First-principles data

When the reaction O-H* + SiMe3(NMe2) → O-SiMe3* + HNMe2 (SiMe3(NMe2) = (dimethylamino)trimethylsilane) on OH- and NH-terminated β-Si3N4(0001) (6.0 OH/nm², 6.0 NH/nm²) (1.50 nm² slab cell, gas phase at 10 Pa) is calculated with transition-state theory on HSE06-D3(BJ)//r2SCAN+rVV10 (remark: not checked against measurements; the slab has a lower form), the Ea for desorption of the gaseous product (Arrhenius, 250 °C) is 0.37 eV and the log10 of the rate coefficient for desorption of the gaseous product in s⁻¹ at 250 °C is 12.7.
When the reaction O-H* + Si(nPr)Cl3 → O-Si(nPr)Cl2* + HCl (Si(nPr)Cl3 = trichloro(propyl)silane) on methylated amorphous SiO2 (a model of SiOCH), with 2.8 Si-CH3 and 1.4 OH per nm² (1.45 nm² cell, gas at 10 Pa) is calculated with transition-state theory on HSE06-D3(BJ)//r2SCAN+rVV10 (remark: not checked against measurements; one patch of a glass that a learned potential made; the slab may have a lower form), the Ea for desorption of the gaseous product (Arrhenius, 250 °C) is 0.23 eV and the log10 of the rate coefficient for desorption of the gaseous product in s⁻¹ at 250 °C is 12.4.
When the reaction C6H5S* + H* → PhSH at a full inhibitor layer of benzenethiol (bound by PhSH + OH* → C6H5S* + H2O; 2.7 per nm²) on amorphous Al2O3 film surface with an areal OH density of 7.2/nm² (1.11 nm² of surface per supercell) is calculated with transition-state theory on ωB97M-V//r2SCAN+rVV10 (remark: r2SCAN+rVV10 missed its lab check on layers' densities and losses; one patch of a glass that a learned potential made; other bonds change too; the reference surface relaxed to a lower form; the slab has a lower form), the Ea for desorption of the gaseous product (Arrhenius, 250 °C) is 0.76 eV and the log10 of the rate coefficient for desorption of the gaseous product in s⁻¹ at 250 °C is 10.1.
When the reaction [C4H9S]* + MoO2Cl2 → Cl* + [C4H9S]MoO2Cl at a full inhibitor layer of butanethiol (bound by BuSH → C4H9S* + H*; 0.8 per nm²) on bare amorphous HfO2 (1.19 nm² cell, gas at 10 Pa) is calculated with transition-state theory on r2SCAN+rVV10 (remark: not checked against measurements; in the adsorbed product the ligand only bridges to the surface; one patch of a glass that a learned potential made; with estimated vibrations), the Ea for desorption of the gaseous product (Arrhenius, 400 °C) is 1.52 eV, the log10(ν_des / s⁻¹) of the gaseous product at 400 °C is 20.3 and the log10 of the rate coefficient for desorption of the gaseous product in s⁻¹ at 400 °C is 8.9.